C13H14BrNO (space group P21) by r2SCAN meta-GGA → r2SCAN gap without the coupling 3.55 eV
Ca3 In1 P3 (space group Pnma) by r2SCAN meta-GGA → electrons per atom (filled shells, In 5s) 1.0, band centre from the valence band top (filled shells, In 5s) -6.63 eV, electrons per atom (filled shells, In 5p) 2.0, electrons per atom (filled shells, P 3p) 4.6, band centre from the valence band top (filled shells, P 3p) -1.78 eV
Y2Cu2Ag (space group Cmmm) by r2SCAN meta-GGA → bulk modulus 76 GPa
Mo1 Ni9 Sc2 (space group P4/mmm) by r2SCAN meta-GGA → mean Bader basin volume (Sc) 9.3 Å³, mean Bader basin volume (Mo) 12.9 Å³, mean Bader basin volume (Ni) 12.6 Å³
Eu5 I3 O10 Se2 (space group C2/m) by r2SCAN meta-GGA → mean Bader basin volume (Eu) 16.1 Å³, mean Bader basin volume (Se) 15.9 Å³, mean Bader basin volume (I) 44.9 Å³, mean Bader basin volume (O) 13.8 Å³
Cd1 Hg2 S1 Se2 (space group Cmc21) by HSE06 hybrid DFT → calculated least direct gap 0.62 eV, calculated band gap with spin-orbit coupling 0.54 eV, calculated least direct gap with spin-orbit coupling 0.54 eV
Ir1 Rb1 S2 (space group R3m) by r2SCAN meta-GGA → electron density of states mass 1.7 m_e, effective density of conduction states at 300 K 5.5e+19 per cm³, distance to the next conduction band 0.95 eV, hole mass 1.1 m_e, hole density of states mass 4.7 m_e, effective density of valence states at 300 K 2.5e+20 per cm³
Ag1 In5 Rh4 (space group P4/mmm) by r2SCAN meta-GGA → interband ε2 (0.5 eV) 54, interband ε2 (0.75 eV) 38, interband ε2 (1 eV) 25, interband ε2 (1.25 eV) 21, interband ε2 (1.5 eV) 18, interband ε2 (2 eV) 14
NbPdAl (space group Cmcm) by r2SCAN meta-GGA → interband ε2 (3 eV) 15, interband ε2 (5 eV) 9.7
Ag1 Ga1 Mg2 S4 (space group I-42m) by r2SCAN meta-GGA → hole mass (in the ab plane) 2.3 m_e, hole mass (along c) 6.1 m_e
C1 Sn1 Zr6 (space group R-3) by r2SCAN meta-GGA → shear modulus 51.6 GPa, Young's modulus 134 GPa, Poisson ratio 0.29, density 6.69 g/cm³, hydrostatic bulk modulus 108 GPa, universal anisotropy index 0.20
In2 Pd2 Sr1 (space group I4/mmm) by r2SCAN meta-GGA → interband ε2 (3 eV) 5.6, interband ε2 (5 eV) 4.8